GeC [P42/mnm] was studied in r2SCAN+D3(BJ), where its volume per atom equals 12.4 Å³ per atom.

Within DFT-PBEsol, BaSrPtGa [R3m] (remark: doubtful) is found to have an electron-phonon resistivity at 300 K of 59.2 uOhm cm.

Within DFT-PBEsol, Ni2YCaAs2 [P-3m1, #164] is found to have a lowest optical phonon frequency at Γ (imaginary shown as negative) of 83.01 cm⁻¹, an ab-plane electron-phonon resistivity at room temperature of 12.24 uOhm cm, a c-axis resistivity due to electron-phonon scattering at room temperature of 319.4 uOhm cm, an electron-phonon coupling strength λ of 0.194 and an electron MFP at room temperature of 12.23 nm.

Within PET-OMat-S (machine-learned potential), CuLaSr2 [P4mm, #99] (remark: without LO-TO splitting) is found to have an ω_max(Γ) of 104 cm⁻¹.

InLiTe2 [P-3m1, #164] (at p = 2 GPa) was studied in DFT (LDA), where its lowest optical phonon frequency at Γ (imaginary shown as negative) equals 97.01 cm⁻¹.

Sn2ZrSiO8 [Cmm2, #35] was studied in DFT-PBEsol, where its direction-averaged hole mass mh (harmonic mean) equals 1.670 mₑ, its G_Hill equals 106.1 GPa, its E_VRH equals 273.5 GPa, its Poisson's ratio from the Hill-averaged bulk and shear moduli equals 0.289 and its polycrystalline longitudinal sound velocity equals 7.716 km s⁻¹.

Within evGW0@r2SCAN, CdCaBr2 [R-3m, #166] is found to have a calculated min. direct gap of 4.883 eV.

Al5ScN6 [P-4m2, #115] (-1.6% biaxial strain parallel to (110)) was studied in DFT-r2SCAN, where its lowest optical phonon frequency at Γ (imaginary shown as negative) equals 124.1 cm⁻¹, its κl,avg (300 K) equals 115.9 W/m·K, its lattice thermal conductivity perpendicular to the c axis at room temperature equals 149.0 W/m·K, its κph ∥ c at room temperature equals 49.61 W/m·K and its orientation-averaged phonon thermal conductivity at room temperature for isotopically pure material equals 116.0 W/m·K.